Calculations on Al₂CuPN₄ (space group I4̄) with DD-r2SCANH with spin-orbit coupling yield an energy by which the lowest direct gap exceeds the band gap with the DD-r2SCANH functional of 0.54 eV.
With DD-r2SCANH with spin-orbit coupling, we obtain for Be₃ZnTe₄ (space group P6₃mc) an energy by which the lowest direct gap exceeds the band gap with the DD-r2SCANH functional of 0.00 eV.
With DD-r2SCANH, we obtain for beta-LiNaSO₄ an energy by which the lowest direct gap exceeds the band gap with the DD-r2SCANH functional of 0.00 eV.
Calculations on Ga₃F₈ (space group C2/c) with DD-r2SCANH with spin-orbit coupling yield an energy by which the lowest direct gap exceeds the band gap with the DD-r2SCANH functional of 0.00 eV.
With DD-r2SCANH, we obtain for Al₄CaO₇ (space group Cmcm) an energy by which the lowest direct gap exceeds the band gap with the DD-r2SCANH functional of 0.00 eV.
Calculations on Be₄CdTe₅ (space group I4̄m2) with DD-r2SCANH with spin-orbit coupling yield an energy by which the lowest direct gap exceeds the band gap with the DD-r2SCANH functional of 0.00 eV.
Calculations on ZrTl₂O₅ (space group Pnma) with DD-r2SCANH with spin-orbit coupling yield an energy by which the lowest direct gap exceeds the band gap with the DD-r2SCANH functional of 0.19 eV.
Calculations on Zn₃TeO₄F₄ (space group P2/m) with DD-r2SCANH with spin-orbit coupling yield an energy by which the lowest direct gap exceeds the band gap with the DD-r2SCANH functional of 0.00 eV.
Calculations on ordered LiBaMgAlGe₀.₅Si₀.₅N₄ (space group C2) with DD-r2SCANH with spin-orbit coupling yield an energy by which the lowest direct gap exceeds the band gap with the DD-r2SCANH functional of 0.22 eV.
Calculations on HgSi₆O₁₂ (space group Cmc2₁) with DD-r2SCANH with spin-orbit coupling yield an energy by which the lowest direct gap exceeds the band gap with the DD-r2SCANH functional of 0.17 eV.
With DD-r2SCANH with spin-orbit coupling, we obtain for ordered NaCuMg₀.₅Zn₀.₅Te₂ (space group Pm) an energy by which the lowest direct gap exceeds the band gap with the DD-r2SCANH functional of 0.00 eV.
Calculations on beta-NaFeO2-type CdGeN₂ with DD-r2SCANH with spin-orbit coupling yield an energy by which the lowest direct gap exceeds the band gap with the DD-r2SCANH functional of 0.00 eV.
Calculations on IrOsSiP₇ (space group Pc) with DD-r2SCANH with spin-orbit coupling yield an energy by which the lowest direct gap exceeds the band gap with the DD-r2SCANH functional of 0.07 eV.
Calculations on Tl₂Ge₅S₆ (space group P2₁/c) with DD-r2SCANH with spin-orbit coupling yield an energy by which the lowest direct gap exceeds the band gap with the DD-r2SCANH functional of 0.15 eV.
Calculations on ZrOSe (space group P213) with DD-r2SCANH with spin-orbit coupling yield an energy by which the lowest direct gap exceeds the band gap with the DD-r2SCANH functional of 0.67 eV.
Calculations on NdCsTe₂ (space group R3̄m) with DD-r2SCANH (remark: 4f levels left out) yield an energy by which the lowest direct gap exceeds the band gap with the DD-r2SCANH functional of 0.75 eV.
With DD-r2SCANH with spin-orbit coupling, we obtain for LuAcSe3 (space group Pnma) an energy by which the lowest direct gap exceeds the band gap with the DD-r2SCANH functional of 0.00 eV.
Calculations on ReZnSiO₂N₂ (space group P4̄m2) with DD-r2SCANH with spin-orbit coupling yield an energy by which the lowest direct gap exceeds the band gap with the DD-r2SCANH functional of 0.04 eV.
With DD-r2SCANH with spin-orbit coupling, we obtain for Ba₂IF₃ (space group P4/nmm) an energy by which the lowest direct gap exceeds the band gap with the DD-r2SCANH functional of 0.00 eV.
With DD-r2SCANH with spin-orbit coupling, we obtain for SnZnLiSbO₆ (space group Pnn2) an energy by which the lowest direct gap exceeds the band gap with the DD-r2SCANH functional of 0.00 eV.
Calculations on spinel In₂HgS₄ with DD-r2SCANH with spin-orbit coupling yield an energy by which the lowest direct gap exceeds the band gap with the DD-r2SCANH functional of 0.23 eV.
Calculations on GaTlF₆ (space group R3̄) with DD-r2SCANH with spin-orbit coupling yield an energy by which the lowest direct gap exceeds the band gap with the DD-r2SCANH functional of 0.01 eV.
Calculations on Li2CaO2 (space group P-3m1) with DD-r2SCANH yield an energy by which the lowest direct gap exceeds the band gap with the DD-r2SCANH functional of 0.23 eV.
With DD-r2SCANH with spin-orbit coupling, we obtain for Lu2Si2O7 (space group C2/m) an energy by which the lowest direct gap exceeds the band gap with the DD-r2SCANH functional of 0.00 eV.
Calculations on PtRbCs₅Te₂ (space group Pm) with DD-r2SCANH with spin-orbit coupling yield an energy by which the lowest direct gap exceeds the band gap with the DD-r2SCANH functional of 0.00 eV.
With DD-r2SCANH with spin-orbit coupling, we obtain for La₂SrO₃S (space group R3m) an energy by which the lowest direct gap exceeds the band gap with the DD-r2SCANH functional of 0.35 eV.
Calculations on SnTi₂O₆ (space group P4₂/mnm) with DD-r2SCANH with spin-orbit coupling yield an energy by which the lowest direct gap exceeds the band gap with the DD-r2SCANH functional of 0.00 eV.
With DD-r2SCANH with spin-orbit coupling, we obtain for GaYS₃ (space group Ama2) an energy by which the lowest direct gap exceeds the band gap with the DD-r2SCANH functional of 0.00 eV.
Calculations on HgZnSe2 (space group I-42d) with DD-r2SCANH with spin-orbit coupling yield an energy by which the lowest direct gap exceeds the band gap with the DD-r2SCANH functional of 0.00 eV.
With DD-r2SCANH with spin-orbit coupling, we obtain for ZrZnK₂Se₃S (space group Pm) an energy by which the lowest direct gap exceeds the band gap with the DD-r2SCANH functional of 0.00 eV.
With DD-r2SCANH with spin-orbit coupling, we obtain for Zr₂O₉As₂ (space group Cmce) an energy by which the lowest direct gap exceeds the band gap with the DD-r2SCANH functional of 0.00 eV.
Calculations on γ-Ca2SiO4 (space group Pnma) with DD-r2SCANH yield an energy by which the lowest direct gap exceeds the band gap with the DD-r2SCANH functional of 0.13 eV.